Co2Al2Sn (space group P-3m1)
functional: LAK
density of states within about 0.2 eV of the Fermi energy: 0.683 states/eV per atom

cubic trivanadium silicide, -1.5% [111] uniaxial strain
functional: optB86b-vdW
density of states within about 0.2 eV of the Fermi energy: 1.520 states/eV per atom

V₆O (space group P-31m), lattice parameters set to Fe₆O values
functional: PBEsol
density of states within about 0.2 eV of the Fermi energy: 1.234 states/eV per atom

TaTi₅Sb₂ (space group P-4m2)
functional: HSE06
remark: doubtful: the average over energy may be far from the value at the Fermi level itself, and can even change the other way
density of states within about 0.2 eV of the Fermi energy: 0.986 states/eV per atom